When the removal of one surface atom as SiBr2(g) on Si(100)-p(2×2) + 8.5 Br/nm², adsorbed on the bare buckled-dimer surface (1.18 nm² cell) is calculated with RPBE//r2SCAN+rVV10 (remark: not checked against measurements; a rebuilt layer, which a real surface needn't reach; an upper bound), the removal energy (at the easiest site found, with any ligands taken from the surface) is -0.13 eV.